Simulation summary

KOsOCl4 (C2/m), +1.6% uniaxial strain along [010] by HSE06+D3(BJ) -> computed band gap 0.0 eV